DFT results

Calculations on an O atom (bonded to 1 In, 1 Ga and 1 Zn; 2.78 Å from the defect) at an O vacancy holding one H (charge -1; as H on metal; the missing O was bonded to 2 In and 1 Ga; nearest metals Ga at 1.9 Å, In at 2.0 Å, In at 3.1 Å, Zn at 3.1 Å and In at 3.8 Å) in InGaZnO4 (amorphous, low density, 4.75 g/cm³) with DFT (r2SCAN) (remark: such values missed their lab check; a learned potential made the glass; it may ionize in a larger cell; metals trap two of the electrons, and in HSE06 such forms are almost never as stable as charge +1) yield a quadrupole coupling C_Q of ¹⁷O of 5.30 MHz and a field-gradient asymmetry η of 0.46.
Calculations on fcc Cu(111) roughened by a two-layer-high mound of about one monolayer of its own atoms (89 Å² surface cell) with r2SCAN + Boltzmann transport (remark: this method missed its lab check) yield a diffuseness 1 - p of electron scattering (share of drift momentum lost, 0 if specular) of 0.820 and an added resistivity times thickness per surface of a thick film of 9.56 μΩ cm nm.